We ran PBE on the MoGeSi(110) surface (I4mm) (4.6 Å thin film) and found that its surface energy is 1.8 J/m2.
When SrEuSi4 (I-4m2) is calculated with r2SCAN, the calculated band gap is 0.0 eV.
When WMo3Te3S2Se3 (Pm) is calculated with r2SCAN+rVV10, the volume is 22 Å³/atom.
When a 2D sheet of Hf2TeSeS2 is calculated with MACE-MPA-0 (machine-learned potential), the energy of mixing from HfSeS and HfTeS as such sheets is -1.821 meV/atom.
We ran PBE on the (10-10) surface of TlIn (R-3m) (4.0 Å film) and found that its mean distance to the nearest neighbour is 3.129 Å, its distance between the film's outermost nuclei is 3.717 Å and its shortest distance between two atoms is 3.086 Å.
In the lab, SiC (phase not stated) shows an ionisation energy of 6.46 eV (p-type; sum of electron affinity and band gap). When the SiC(100) surface (C2/m) (10.0 Å thin film) is calculated with r2SCAN, the ionization potential is 4.3 eV.
We ran PBE on a neutral F interstitial in GaAs (I-4m2) (under +1% of biaxial strain in the (001) plane, 32-atom cell) and found that its largest shift of a host atom is 0.062 Å.
When zinc-blende SiGe (F-43m) is calculated with PET-OMat-S (machine-learned potential), the shear modulus (Hill average) is 53.26 GPa, the Young's modulus (Hill average) is 128.4 GPa, the energy of mixing from Si and Ge in the Fd-3m structure is 25.66 meV/atom, the Poisson's ratio (Hill average) is 0.205, the longitudinal speed of sound in a polycrystal is 6.141 km/s and the transverse speed of sound in a polycrystal is 3.739 km/s.